Calculated properties

the reaction Rh(acac)* + O* → Rh(CH3C(O)CHC(CH2)O)* + OH* on Rh(211) (acac: acetylacetonate) was studied in RPBE//rev-vdW-DF2, where its E_act vs. separately adsorbed reactants equals 1.45 eV.
cyclo[CH(O)CHCHCHCHCHCHCH](ads) + O(ads) → cyclo[C(O)CHCHCHCHCHCHCH](ads) + OH(ads) on Cu(111) was studied in rev-vdW-DF2 (remark: this method missed its lab check), where its E_act vs. separately adsorbed reactants equals 0.98 eV.
Within RPBE//rev-vdW-DF2, the reaction MoH2Cp2* + H* → MoH2(Cp)* + CpH* on Si-terminated hexagonal MoSi2(10-11) (remark: DFT didn't follow the whole path) is found to have an E_act vs. separately adsorbed reactants of 1.58 eV.
Within r²SCAN+rVV10//rev-vdW-DF2, the reaction of adsorbed SiN(CH3)2 with adsorbed H to form adsorbed HN(CH3)2 and adsorbed Si on Si-terminated PtSi(011) (indexed with b < a < c) (remark: the same calculation in rev-vdW-DF2 missed its lab check; the saddle is only one stage's, and another may be higher; DFT didn't follow the whole path) is found to have an E_act vs. separately adsorbed reactants of 1.92 eV.
Within rev-vdW-DF2, the reaction Ti(C2H5)I3* + H* → TiI3* + C2H6* on Al-terminated Al3Ti(110) (remark: this method missed its lab check) is found to have an E_act vs. separately adsorbed reactants of 0.93 eV.
Within optB88-vdW//rev-vdW-DF2, the reaction Ru(cymene)(chd)* + O* → Ru(cyclo[C(CH(CH2)(CH3))CHCHC(CH3)CHCH])(chd)* + OH* on Ru(10-15) precovered with 5.9 O per nm² (1.69 nm² cell, chd: 1,3-cyclohexadiene, cymene: p-cymene) (remark: the same calculation in rev-vdW-DF2 missed its lab check on clean surfaces' barriers; the layer rearranges into a higher form than its reference, and a lower one may exist; an adsorbed state may be short-lived; it may split as it lands; the search may have missed a lower arrangement of the layer) is found to have an E_act vs. separately adsorbed reactants of 1.35 eV.
Within rev-vdW-DF2, the reaction TiNBr* + H* → TiN* + HBr* on N/Ti-terminated TiN(100) (remark: this method missed its lab check; freeing the products takes more than this barrier; only an estimate, as no saddle converged; a reactant or product has no intact minimum) is found to have an E_act vs. separately adsorbed reactants of 2.03 eV.
Within rev-vdW-DF2, the reaction IrCl(CO)3* + BH2* → Ir(CO)3* + BH2Cl* on Ir(111) (remark: this method missed its lab check; only an estimate, as no saddle converged; further bonds break past the saddle) is found to have an E_act vs. separately adsorbed reactants of 0.49 eV.
Within RPBE//rev-vdW-DF2, the reaction CH3CH2OH* + Br* → CH3CH2O* + HBr* on W(110) is found to have an E_act vs. separately adsorbed reactants of 1.43 eV.
HBr(a) + O(a) → OH(a) + Br(a) on Mo(321) was studied in RPBE//rev-vdW-DF2 (remark: the top lies below the separated reactants or products), where its E_act vs. separately adsorbed reactants equals -0.12 eV.
Within optB88-vdW//rev-vdW-DF2, NH3* + I* → NH2* + HI* on the N-terminated ε-TaN(10-11) surface (remark: the same calculation in rev-vdW-DF2 missed its lab check) is found to have an E_act vs. separately adsorbed reactants of 2.28 eV.
H2O* + O* → 2 OH* on the Al/Rh-terminated RhAl(110) surface was studied in optB88-vdW//rev-vdW-DF2 (remark: the same calculation in rev-vdW-DF2 missed its lab check), where its E_act vs. separately adsorbed reactants equals 0.33 eV.
Within rev-vdW-DF2, the NH3* + F* → NH2* + HF* step on the (110) surface of IrAl with mixed Al/Ir termination (remark: this method missed its lab check; a lower minimum lies just before the saddle) is found to have an E_act vs. separately adsorbed reactants of 1.08 eV.
Within RPBE//rev-vdW-DF2, the elementary step HCl* + O* → OH* + Cl* on NiSi(111) with mixed Ni/Si termination is found to have an E_act vs. separately adsorbed reactants of 0.14 eV.
Within rev-vdW-DF2, the surface reaction Al(N(CH3)2)2(ads) + Ta(CH3)3Cl2(ads) → Al(N(CH3)2)2Cl(ads) + Ta(CH3)3Cl(ads) on Al-terminated Al3Ta(110) (remark: this method missed its lab check; an adsorbed state has a lower form, perhaps behind a barrier; the program warned about an electronic state; a lower minimum lies just before the saddle; the top lies below the separated reactants or products) is found to have an E_act vs. separately adsorbed reactants of -0.59 eV.
Within rev-vdW-DF2, AlH(CH3)2Cl(ads) + Ti(CH3)Cl2(ads) → Ti(CH3)2Cl2(ads) + AlH(CH3)Cl(ads) on Al-terminated γ-TiAl(110) (remark: this method missed its lab check; a bond is so stretched that an adsorbate may be little more than its pieces; close to its periodic image, so may depend on the cell's size; a lower path, on which other bonds change too, may exist; the barrier may be far too high, as the path may not begin at the reactant's lowest pose; only an estimate, as no saddle converged) is found to have an E_act vs. separately adsorbed reactants of 0.76 eV.